DFT results

- bare Rh(111), surface Rh atom (bonded to 9 Rh, and to 2 C of the adsorbate; 0.1 Å above the adsorbate-free surface's top heavy atom; one of 2 alike) beside intact adsorbed pyridine, coverage 1.01 per nm²: r2SCAN+rVV10 shortest bond length Rh-Rh 2.63 Å, longest bond length Rh-Rh 2.85 Å, shortest bond length Rh-C (to the adsorbate) 2.17 Å, longest bond length Rh-C (to the adsorbate) 2.18 Å